DFT results

With r²SCAN with HSE06 band edges, we obtain for substitutional N on the S site in In2S3 (R-3c) (in the growth limit that most favours this defect) a defect formation energy at the valence band maximum (q = +3) of 0.68 eV, a defect formation energy at the valence band maximum (q = +2) of 1.46 eV and a defect formation energy at the valence band maximum (q = -1) of 4.12 eV.

Calculations on interstitial Mg in Mg2CdSe3 (Cc) (in the growth limit that most favours this defect) with r²SCAN+rVV10 with HSE06 band edges (remark: further charges may be stable) yield a defect formation energy at the valence band maximum (q = +2) of -1.85 eV, a defect formation energy at the valence band maximum (q = +1) of 0.84 eV and a defect formation energy at the valence band maximum (q = 0) of 3.68 eV.

With r²SCAN+rVV10 with HSE06 band edges, we obtain for a S-site vacancy in Hf2TiS6 (C2/m) (4i site at (0.37, 0, 0.98), under the growth conditions most favorable for the defect) (remark: further charges may be stable) a defect formation energy at the valence band maximum (q = +1) of 0.69 eV.

With r²SCAN with HSE06 band edges, we obtain for substitutional Ag on the Cd site in zinc-blende CdS (F-43m) (in the growth limit that most favours this defect) (remark: further charges may be stable) a defect formation energy at the valence band maximum (q = +3) of 1.83 eV, a defect formation energy at the valence band maximum (q = +2) of 1.20 eV, a defect formation energy at the valence band maximum (q = +1) of 1.21 eV, a defect formation energy at the valence band maximum (q = 0) of 0.84 eV and a defect formation energy at the valence band maximum (q = -1) of 1.75 eV.